First-principles data

When the FeB-type titanium monoboride (001) surface (film 11.3 angstroms in thickness) is calculated with DFT (PBEsol), the surface energy is 3.41 J/m². When the PtIrSi₂ (100) surface [No. 31] (film 7.1 angstroms in thickness) is calculated with DFT (PBEsol), the surface energy is 2.19 J/m². We ran PET-OMat-S (machine-learned potential) on the Ga₂NP (11-20) surface [No. 160] (film 3.6 angstroms in thickness) and found that its surface energy is 0.36 J/m². When the ZrWC (11-20) surface [No. 156] (film 4.7 angstroms in thickness) is calculated with DFT (PBE), the surface energy is 2.54 J/m². When the (010) surface of NiZnS4 [P21/c] (11.4 Å film) is calculated with DFT (PBEsol), the surface energy is 0.32 J/m². When the GaAl₂P₃ (100) surface [No. 44] (film 5.8 angstroms in thickness) is calculated with WC (remark: doubtful: it includes the strain energy of another functional's geometry), the surface energy is 1.01 J/m². When the TiCuAl₄ (010) surface [No. 38] (film 5.9 angstroms in thickness) is calculated with SevenNet-l3i5 (machine-learned potential), the surface energy is 1.27 J/m². We ran DFT (PBE) on the (001) surface of MgTa2O6 [P42/mnm] (4.6 Å film) (remark: doubtful: it includes the strain energy of another functional's geometry) and found that its surface energy is 2.51 J/m². When the m-hafnia (010) surface (film 10.3 angstroms in thickness) is calculated with vdW-DF-cx (remark: doubtful: it includes the strain energy of another functional's geometry), the surface energy is 3.00 J/m². When the (010) surface of W3Ge2Si4 [C2/m] (4.6 Å film) is calculated with DFT (PBEsol), the surface energy is 2.14 J/m². When the FeB-type lanthanum monosilicide (010) surface (film 4.0 angstroms in thickness) is calculated with PET-OMAD-S (machine-learned potential), the surface energy is 0.90 J/m². We ran PET-OMAD-S (machine-learned potential) on the (11-20) surface of NaLiCl2 [R-3m] (11.3 Å film) and found that its surface energy is 0.32 J/m². When the Tl₃Cl₂I (11-20) surface [No. 187] (film 6.9 angstroms in thickness) is calculated with DFT (PBE), the surface energy is 0.11 J/m². We ran DFT-LDA on the ScZr₃Si₄ (100) surface [No. 44] (film 3.8 angstroms in thickness) (remark: doubtful: it includes the strain energy of another functional's geometry) and found that its surface energy is 2.57 J/m². We ran EAM (force field) on the PdNi (10-10) surface [No. 166] (film 5.4 angstroms in thickness) and found that its surface energy is 1.72 J/m². Experimentally, Ti (P63/mmc) has a mean surface energy of 1.7 J/m². We ran DFT-LDA on the omega-phase titanium (0001) surface (film 6.5 angstroms in thickness) (remark: doubtful: it includes the strain energy of another functional's geometry) and found that its surface energy is 2.22 J/m². We ran WC on the ordered CdS₀.₅Se₀.₅ (110) surface [No. 123] (film 5.5 angstroms in thickness) (remark: doubtful: it includes the strain energy of another functional's geometry) and found that its surface energy is 0.27 J/m². We ran PET-OMAD-S (machine-learned potential) on the cubic rubidium hexaiodoplatinate (111) surface (film 6.4 angstroms in thickness) and found that its surface energy is 0.05 J/m². When the (11-20) surface of Mg3ZnO4 [P3m1] (6.4 Å film) is calculated with DFT-LDA, the surface energy is 1.50 J/m². We ran DFT (PBEsol) on the ordered Hf₀.₅Ti₀.₅O₂ (100) surface [No. 12] (film 12.1 angstroms in thickness) and found that its surface energy is 0.90 J/m². We ran DFT (PBE) on the (110) facet of cadmium telluride (CdTe) (film 4.6 angstroms in thickness) (remark: doubtful: it includes the strain energy of another functional's geometry) and found that its surface energy is 0.15 J/m². When the (10-10) surface of Sc2GaN3 [P-3m1] (10.9 Å film) is calculated with DFT (PBE), the surface energy is 2.56 J/m². Measurements on CdO (Fm-3m) find a mean surface energy of 0.5 J/m² (rough surface enthalpy from heat of dissolution of powder, heat of solution calorimetry). We ran PET-OMAD-S (machine-learned potential) on the (110) facet of monteponite (cadmium(II) oxide) (film 10.0 angstroms in thickness) and found that its surface energy is 1.33 J/m². We ran DFT (PBE) on the (11-20) surface of CdZnO2 [P3m1] (6.9 Å film) and found that its surface energy is 0.63 J/m². When the ZrSi2-type hafnium disilicide (001) surface (film 7.3 angstroms in thickness) is calculated with PET-MAD-S 1.6 (machine-learned potential), the surface energy is 1.76 J/m². We ran PET-OMAD-S (machine-learned potential) on the ordered Ga₀.₅Al₀.₅N (010) surface [No. 8] (film 7.9 angstroms in thickness) and found that its surface energy is 2.09 J/m². Measurements on Pd (fcc, Fm-3m) find a mean surface energy of 2.1 J/m². We ran PBE+rVV10L on the (110) facet of palladium (Pd) (film 9.6 angstroms in thickness) (remark: doubtful: it includes the strain energy of another functional's geometry) and found that its surface energy is 1.98 J/m². We ran RPBE on the TiGeO₄ (100) surface [No. 65] (film 12.8 angstroms in thickness) (remark: doubtful: it includes the strain energy of another functional's geometry) and found that its surface energy is 0.22 J/m². We ran DFT-LDA on the (010) facet of scandium monogermanide (ScGe) [No. 63] (film 10.0 angstroms in thickness) (remark: doubtful: it includes the strain energy of another functional's geometry) and found that its surface energy is 1.28 J/m². We ran MS2 on the (11-20) surface of TiTaSi2 [P-6m2] (4.4 Å film) (remark: doubtful: it includes the strain energy of another functional's geometry) and found that its surface energy is 2.09 J/m². We ran PET-OMat-S (machine-learned potential) on the HfWO₄ (101) surface [No. 123] (film 8.7 angstroms in thickness) and found that its surface energy is 1.07 J/m². We ran DFT (PBEsol) on the (11-20) surface of Ga2Al2As3Sb [R3m] (4.1 Å film) and found that its surface energy is 0.56 J/m².